First-principles data

Ca3WO6 (10-1) [P21/c] grown on La2O3 (110) [Ia-3] by r2SCAN+rVV10 -> interfacial work of separation 1.51 J m-2, smallest cross-interface atomic separation 1.93 Å, interfacial dipole energy 1.83 eV